| Crystal | Symmetry | Method | Result |
|---|---|---|---|
| Fr(NH3)NH2 | Pnma | r2SCAN | number of electrons in occupied 2p states per N atom 4.4; centre of gravity of the occupied N 2p states with respect to the top of the valence band -3.77 eV; number of electrons in occupied 1s states per H atom 0.5; centre of gravity of the occupied H 1s states with respect to the top of the valence band -6.60 eV |
| monoclinic Rb4NaPu3O12 | C2/m, monoclinic | r²SCAN+U | number of electrons in occupied 4p states per Rb atom 5.9; centre of gravity of the occupied Rb 4p states with respect to the top of the valence band -9.34 eV; number of electrons in occupied 6d states per Pu atom 1.7; centre of gravity of the occupied Pu 6d states with respect to the top of the valence band -3.62 eV; number of electrons in occupied 5f states per Pu atom 4.8; centre of gravity of the occupied Pu 5f states with respect to the top of the valence band -2.23 eV |
| Hg3PaSe2Br6 | C2/m | r²SCAN+rVV10 | number of electrons in occupied 5d states per Hg atom 9.9; centre of gravity of the occupied Hg 5d states with respect to the top of the valence band -6.81 eV; number of electrons in occupied 6d states per Pa atom 2.6; number of electrons in occupied 5f states per Pa atom 1.6; centre of gravity of the occupied Pa 5f states with respect to the top of the valence band -2.90 eV; number of electrons in occupied 4p states per Se atom 4.7 |
| tetragonal GaBF4 | I-42m, tetragonal | r2SCAN | number of electrons in occupied 2p states per F atom 5.5; centre of gravity of the occupied F 2p states with respect to the top of the valence band -4.13 eV |
| hexagonal Mg6PdSn2 | P-62m, hexagonal | r2SCAN | number of electrons in occupied 4d states per Pd atom 9.7; centroid of the occupied Pd 4d PDOS (EF = 0) -3.38 eV; number of electrons in occupied 5s states per Sn atom 1.8; centroid of the occupied Sn 5s PDOS (EF = 0) -7.38 eV; number of electrons in occupied 5p states per Sn atom 4.0; centroid of the occupied Sn 5p PDOS (EF = 0) -2.60 eV |
| orthorhombic ScPdCu | Cmcm, orthorhombic | r2SCAN | number of electrons in occupied 3d states per Sc atom 1.8; centroid of the occupied Sc 3d PDOS (EF = 0) -2.33 eV; number of electrons in occupied 4d states per Pd atom 9.3; centroid of the occupied Pd 4d PDOS (EF = 0) -3.75 eV; number of electrons in occupied 3d states per Cu atom 9.7; centroid of the occupied Cu 3d PDOS (EF = 0) -2.89 eV |
| trigonal PbTiTeO6 | P-31c, trigonal | r2SCAN | number of electrons in occupied 5s states per Te atom 0.7; centre of gravity of the occupied Te 5s states with respect to the top of the valence band -9.91 eV; number of electrons in occupied 5p states per Te atom 1.2; centre of gravity of the occupied Te 5p states with respect to the top of the valence band -5.96 eV; number of electrons in occupied 2p states per O atom 4.9; centre of gravity of the occupied O 2p states with respect to the top of the valence band -3.14 eV |
| Ac3InO6 | Cmc21 | r2SCAN | number of electrons in occupied 5s states per In atom 0.6; centre of gravity of the occupied In 5s states with respect to the top of the valence band -4.22 eV; number of electrons in occupied 5p states per In atom 0.7; centre of gravity of the occupied In 5p states with respect to the top of the valence band -2.18 eV; number of electrons in occupied 6d states per Ac atom 1.1; centre of gravity of the occupied Ac 6d states with respect to the top of the valence band -1.68 eV |
| monoclinic Rb6AuBr2Cl3 | C2/m, monoclinic | r²SCAN+rVV10 | number of electrons in occupied 3p states per Cl atom 5.8; centre of gravity of the occupied Cl 3p states with respect to the top of the valence band -1.90 eV |
| rhombohedral LaMnCo2 | R-3m, rhombohedral | r2SCAN | number of electrons in occupied 3d states per Co atom 7.8; centroid of the occupied Co 3d PDOS (EF = 0) -2.31 eV |
| monoclinic Fe2O(BO3) | Pc, monoclinic | r²SCAN+U | number of electrons in occupied 3d states per Fe atom 5.9; centre of gravity of the occupied Fe 3d states with respect to the top of the valence band -5.15 eV; number of electrons in occupied 2p states per B atom 1.0; centre of gravity of the occupied B 2p states with respect to the top of the valence band -6.58 eV; number of electrons in occupied 2p states per O atom 5.1; centre of gravity of the occupied O 2p states with respect to the top of the valence band -4.79 eV |
| MgNi2O3 | P-3m1 | r²SCAN+U | number of electrons in occupied 3d states per Ni atom 8.2; centre of gravity of the occupied Ni 3d states with respect to the top of the valence band -2.49 eV; number of electrons in occupied 2p states per O atom 5.3; centre of gravity of the occupied O 2p states with respect to the top of the valence band -2.86 eV |
| Hf6NiGe2 | P-62m | r2SCAN | number of electrons in occupied 5d states per Hf atom 3.1; centroid of the occupied Hf 5d PDOS (EF = 0) -1.76 eV; number of electrons in occupied 3d states per Ni atom 8.7; centroid of the occupied Ni 3d PDOS (EF = 0) -2.72 eV; number of electrons in occupied 4s states per Ge atom 1.3; centroid of the occupied Ge 4s PDOS (EF = 0) -8.94 eV |
| tetragonal Hf3Co2Rh | P4/mmm, tetragonal | r2SCAN | number of electrons in occupied 5d states per Hf atom 3.1; centroid of the occupied Hf 5d PDOS (EF = 0) -2.84 eV; number of electrons in occupied 3d states per Co atom 7.7; centroid of the occupied Co 3d PDOS (EF = 0) -2.65 eV; number of electrons in occupied 4d states per Rh atom 8.3; centroid of the occupied Rh 4d PDOS (EF = 0) -3.48 eV |
| Ni5Rh6Ga | Immm | r2SCAN | number of electrons in occupied 4p states per Ga atom 2.3; centroid of the occupied Ga 4p PDOS (EF = 0) -4.07 eV |
| monoclinic CoRh2IrO8 | P2/m, monoclinic | r²SCAN+U | number of electrons in occupied 2p states per O atom 4.8; centroid of the occupied O 2p PDOS (EF = 0) -4.64 eV |
| rhombohedral Pd2GaAl4 | R-3m, rhombohedral | r2SCAN | number of electrons in occupied 4d states per Pd atom 9.3; centroid of the occupied Pd 4d PDOS (EF = 0) -4.37 eV; number of electrons in occupied 4s states per Ga atom 1.1; centroid of the occupied Ga 4s PDOS (EF = 0) -6.63 eV; number of electrons in occupied 4p states per Ga atom 2.3; centroid of the occupied Ga 4p PDOS (EF = 0) -3.04 eV |
| tetragonal CaRu2AsP | I4mm, tetragonal | r2SCAN | number of electrons in occupied 4d states per Ru atom 7.5; centroid of the occupied Ru 4d PDOS (EF = 0) -2.89 eV; number of electrons in occupied 4s states per As atom 1.6; centroid of the occupied As 4s PDOS (EF = 0) -12.25 eV; number of electrons in occupied 4p states per As atom 3.6; centroid of the occupied As 4p PDOS (EF = 0) -4.73 eV |
| orthorhombic La3Zn4In4 | Immm, orthorhombic | r2SCAN | number of electrons in occupied 5d states per La atom 2.4; centroid of the occupied La 5d PDOS (EF = 0) -1.77 eV; number of electrons in occupied 4f states per La atom 0.1; centroid of the occupied La 4f PDOS (EF = 0) -1.32 eV; number of electrons in occupied 3d states per Zn atom 9.9; centroid of the occupied Zn 3d PDOS (EF = 0) -7.37 eV |
| tetragonal Zr3Se | I-4, tetragonal | r2SCAN | number of electrons in occupied 4d states per Zr atom 3.2; centroid of the occupied Zr 4d PDOS (EF = 0) -1.70 eV; number of electrons in occupied 4p states per Se atom 4.3; centroid of the occupied Se 4p PDOS (EF = 0) -5.76 eV |
| K2Fe(AsO4)2 | P-3 | r²SCAN+U | number of electrons in occupied 3p states per K atom 6.0; centre of gravity of the occupied K 3p states with respect to the top of the valence band -11.30 eV; number of electrons in occupied 3d states per Fe atom 5.6; centre of gravity of the occupied Fe 3d states with respect to the top of the valence band -5.61 eV; number of electrons in occupied 4s states per As atom 0.5; centre of gravity of the occupied As 4s states with respect to the top of the valence band -8.33 eV |
| trigonal CsNiRuBr6 | P312, trigonal | r²SCAN+U+rVV10 | number of electrons in occupied 4p states per Br atom 5.4; centre of gravity of the occupied Br 4p states with respect to the top of the valence band -2.86 eV |
| monoclinic ZrOSCl6 | P2_1/c, monoclinic | r²SCAN+rVV10 | number of electrons in occupied 4d states per Zr atom 2.0; centre of gravity of the occupied Zr 4d states with respect to the top of the valence band -2.12 eV; number of electrons in occupied 2p states per O atom 4.7; centre of gravity of the occupied O 2p states with respect to the top of the valence band -4.21 eV; number of electrons in occupied 3p states per S atom 2.3; centre of gravity of the occupied S 3p states with respect to the top of the valence band -5.50 eV |
| orthorhombic LaZn2AsN | Cmcm, orthorhombic | r2SCAN | number of electrons in occupied 5d states per La atom 1.7; centroid of the occupied La 5d PDOS (EF = 0) -3.52 eV; number of electrons in occupied 4f states per La atom 0.2; centroid of the occupied La 4f PDOS (EF = 0) -2.52 eV; number of electrons in occupied 3d states per Zn atom 9.9; centroid of the occupied Zn 3d PDOS (EF = 0) -8.20 eV |
| monoclinic Fr2Hg3Cl8 | Cm, monoclinic | r²SCAN+rVV10 | number of electrons in occupied 5d states per Hg atom 9.9; centre of gravity of the occupied Hg 5d states with respect to the top of the valence band -5.36 eV; number of electrons in occupied 3p states per Cl atom 5.6; centre of gravity of the occupied Cl 3p states with respect to the top of the valence band -1.43 eV |
| cubic La12Co6Zn | Im-3, cubic | r2SCAN | number of electrons in occupied 5d states per La atom 2.3; centroid of the occupied La 5d PDOS (EF = 0) -1.46 eV; number of electrons in occupied 4f states per La atom 0.2; centroid of the occupied La 4f PDOS (EF = 0) -1.17 eV; number of electrons in occupied 3d states per Co atom 7.9; centroid of the occupied Co 3d PDOS (EF = 0) -1.73 eV |
| hexagonal CePdTl | P-62m, hexagonal | r2SCAN | number of electrons in occupied 6s states per Tl atom 1.3; centroid of the occupied Tl 6s PDOS (EF = 0) -6.77 eV; number of electrons in occupied 6p states per Tl atom 2.0; centroid of the occupied Tl 6p PDOS (EF = 0) -1.98 eV |
| TlGdW2O8 | C2/c | r2SCAN | number of electrons in occupied 6s states per Tl atom 1.9; centre of gravity of the occupied Tl 6s states with respect to the top of the valence band -1.98 eV; number of electrons in occupied 6p states per Tl atom 0.5; centre of gravity of the occupied Tl 6p states with respect to the top of the valence band -2.97 eV; number of electrons in occupied 5d states per Gd atom 1.1; centre of gravity of the occupied Gd 5d states with respect to the top of the valence band -3.02 eV |
| double perovskite Sr2YbIrO6 | - | r2SCAN | number of electrons in occupied 5d states per Yb atom 1.3; centroid of the occupied Yb 5d PDOS (EF = 0) -3.95 eV; number of electrons in occupied 4f states per Yb atom 13.1; centroid of the occupied Yb 4f PDOS (EF = 0) -1.62 eV; number of electrons in occupied 5d states per Ir atom 6.3; centroid of the occupied Ir 5d PDOS (EF = 0) -4.74 eV |
| orthorhombic InV2O5 | Cmcm, orthorhombic | r²SCAN+U | number of electrons in occupied 5s states per In atom 0.5; centroid of the occupied In 5s PDOS (EF = 0) -6.88 eV; number of electrons in occupied 5p states per In atom 0.7; centroid of the occupied In 5p PDOS (EF = 0) -5.43 eV; number of electrons in occupied 3d states per V atom 3.0; centroid of the occupied V 3d PDOS (EF = 0) -3.43 eV |
| hexagonal WCoP2 | P6_3/mmc, hexagonal | r2SCAN | number of electrons in occupied 5d states per W atom 5.2; centroid of the occupied W 5d PDOS (EF = 0) -3.59 eV; number of electrons in occupied 3d states per Co atom 8.0; centroid of the occupied Co 3d PDOS (EF = 0) -2.33 eV; number of electrons in occupied 3p states per P atom 3.5; centroid of the occupied P 3p PDOS (EF = 0) -5.08 eV |
| orthorhombic Y6Ru2Ga | Immm, orthorhombic | r2SCAN | number of electrons in occupied 4d states per Y atom 2.0; centroid of the occupied Y 4d PDOS (EF = 0) -1.61 eV; number of electrons in occupied 4d states per Ru atom 7.6; centroid of the occupied Ru 4d PDOS (EF = 0) -2.02 eV; number of electrons in occupied 4s states per Ga atom 1.2; centroid of the occupied Ga 4s PDOS (EF = 0) -6.17 eV |